DFT results

crystal	space group	system	functional	remark	density of states within about 0.2 eV of the Fermi level [states/eV per atom]
tetragonal SrAu₂Zn₂(1 0 0)	I4/mmm, No. 139	film 8.4 angstroms in thickness	DFT-PBEsol	doubtful	0.453